compound & symmetry & case & theory & shortest chlorine-copper distance [Å] & displacement of Cl from the ideal lattice site [Å] \\
\hline
copper (Cu) & Fm-3m & substitutional Si-Cl pair (both on Cu sites), 108-site supercell, pair separation 4.53 Å, lattice-site separation 4.37 Å, 2 common host neighbors & r²SCAN & 2.52 & 0.14 \\